CsAuTe [Pmma] was studied in r²SCAN+D4+SOC (remark: doubtful: it includes the strain energy of another functional's geometry), where its formation enthalpy equals -0.8 eV per atom.